* Na$_5$PF$_2$ [#123], at 3 GPa: r2SCAN+D3(BJ) a-axis length 4.410 Å, cell length c 7.132 Å, density 2.202 g/cc, mean nearest-neighbour distance 2.303 Å, shortest Na–neighbor distance in the first coordination shell 2.204 Å, longest Na bond length in the first coordination shell 2.239 Å
* YReOs$_2$Si$_2$ [#65], at 6 GPa: DFT (PBE) a-axis length 5.515 Å, lattice parameter b 9.168 Å, cell length c 3.817 Å, density 12.25 g/cc, mean nearest-neighbour distance 2.552 Å, shortest Os–neighbor distance in the first coordination shell 2.458 Å
* FeNiB [#46], under biaxial strain of +3.6% in the (001) plane: DFT (PBEsol) a-axis length 4.337 Å, lattice parameter b 5.168 Å, cell length c 4.803 Å, density 7.732 g/cc, mean nearest-neighbour distance 2.122 Å, shortest Fe–neighbor distance in the first coordination shell 2.137 Å
* HgZn$_2$PBi [#99]: PBE+D3(BJ) (remark: doubtful) a-axis length 3.791 Å